r2SCAN+rVV10 run on dehydrated amorphous SiO2 with strained, exposed Si sites and 1.4 free OH/nm², surface Si atom (bonded to 3 O, and to F of the adsorbate; 1.2 Å below the adsorbate-free surface's top heavy atom) beside reacted F2 (split into 2 × F (on Si)), θ = 0.69 nm⁻² (remark: one small patch, and a learned potential made the glass; the surface is metastable, as it has a lower form; other products may be lower) finished: shortest bond length Si-O = 1.61 Å, longest bond length Si-O = 1.66 Å, bond length Si-F (to the adsorbate) = 1.57 Å